Calculated properties

methylated amorphous SiO2 as a model for SiOCH, with 2.8 Si–CH3 nm⁻² and 1.4 OH nm⁻², reaction [CH3O3S]* + Ru(EtCp)2 → EtCp* + [CH3O3S]Ru(EtCp) (Ru(EtCp)2 = bis(ethylcyclopentadienyl)ruthenium) at a full inhibitor layer of methanesulfonic acid (bound by MeSO3H + OH* → CH3SO3* + H2O; 0.7 per nm²), simulation cell cross-section 1.45 nm² by optB88-vdW//r2SCAN+rVV10 (remark: not checked against measurements; a higher saddle may lie on the way; from a constrained structure, not a true saddle; one patch of a glass that a learned potential made; the slab may have a lower form) => ΔE_TS (vs. separated reactants) 3.04 eV, activation barrier relative to the adsorbed state 3.91 eV
glassy Al2O3, reaction Al-O + H2O → Al-OH + H-O of one molecule with one Al-O bond, for one representative 1.95 Å Al–O bond, attacked Al coordinated by 5 O, leaving O by 3 Al, at 98° and 121° to the breaking bond by r2SCAN on r2SCAN+rVV10 geometries (remark: barely checked against measurements; a learned potential made the glass; other bonds change too; probably about 0.2 eV too low, to judge by coupled cluster on molecules; the search is unsure in glasses with a metal; includes a lasting rearrangement of the glass) => TS energy (relative to the isolated molecule and bare glass) 2.31 eV
OH-terminated amorphous HfO2 (6.7 OH nm⁻²), reaction [C5H7O2]* + HfCp2Cl2 → Cl* + [C5H7O2]Hf(C5H5)2Cl* (HfCp2Cl2 = dichlorobis(cyclopentadienyl)hafnium) at a full inhibitor layer of acetylacetone (enol) (bound by Hacac + OH* → C5H7O2* + H2O; 3.3 per nm²), simulation cell cross-section 1.19 nm² by rev-vdW-DF2//r2SCAN+rVV10 (remark: not checked against measurements; from a constrained structure, not a true saddle; one patch of a glass that a learned potential made) => ΔE_TS (vs. separated reactants) 1.61 eV, activation barrier relative to the adsorbed state 2.24 eV
amorphous Si3N4 film surface with NH2 and NH site densities of 4.3 and 4.3 nm⁻², respectively, reaction [C2H3O2]* + Ru(cymene)(chd) → [C2H3O2]Ru(cymene)* + chd (Ru(cymene)(chd) = (1,3-cyclohexadiene)(p-cymene)ruthenium) at a full inhibitor layer of acetic acid (bound by AcOH + NH2* → C2H3O2* + NH3; 4.3 per nm²), simulation cell cross-section 1.16 nm² by HSE06-D3(BJ)//r2SCAN+rVV10 (remark: not checked against measurements; from a constrained structure, not a true saddle; its edge-sharing tetrahedra may be unusually reactive; one patch of a glass that a learned potential made; the slab has a lower form; the true top may be higher) => ΔE_TS (vs. separated reactants) 2.67 eV, activation barrier relative to the adsorbed state 3.65 eV
clean Ru(0001), reaction [C3H8N]* + HfCp(NMe2)3 → NMe2* + [C3H8N]Hf(C5H5)(NMe2)2* (HfCp(NMe2)3 = (cyclopentadienyl)tris(dimethylamido)hafnium) at a full inhibitor layer of trimethylamine (bound by NMe3 → C3H8N* + ½ H2; 3.2 per nm²), less one molecule per cell,, simulation cell cross-section 1.57 nm² by optB88-vdW//r2SCAN+rVV10 (remark: not checked against measurements; an unconfirmed saddle) => ΔE_TS (vs. separated reactants) 0.78 eV, activation barrier relative to the adsorbed state 1.97 eV
clean W(110), reaction MoCl5 → MoCl4* + Cl* at a full inhibitor layer of tris(dimethylamino)(methyl)silane (bound by SiMe(NMe2)3 → SiC5H15N2* + C2H6N*; 1.3 per nm²), simulation cell cross-section 1.48 nm² by optB88-vdW//r2SCAN+rVV10 (remark: not checked against measurements; the inhibitors move aside, over an unknown barrier) => ΔE_TS (vs. separated reactants) -2.56 eV, activation barrier relative to the adsorbed state 0.24 eV, change in transition-state energy due to the inhibitor (inhibited − uninhibited, most favorable site on each) 3.43 eV, final-state energy with products adsorbed, relative to reactants at infinite separation -2.60 eV
clean TiN (100) facet, reaction MoF6 → MoF5* + F* at a full inhibitor layer of acetic acid (bound by AcOH → C2H3O2* + ½ H2; 5.6 per nm²), simulation cell cross-section 1.78 nm² by optB88-vdW//r2SCAN+rVV10 (remark: not checked against measurements; from a constrained structure, not a true saddle; the inhibitors move aside, over an unknown barrier; the top may be a constrained point on the way into the layer) => ΔE_TS (vs. separated reactants) -0.17 eV, change in transition-state energy due to the inhibitor (inhibited − uninhibited, most favorable site on each) 3.79 eV